formula & symmetry & theory & remark & highest optical phonon frequency at Γ [1/cm] \\
\hline
InGaS3 & R3c & GGA-PBEsol & without LO-TO splitting & 351 \\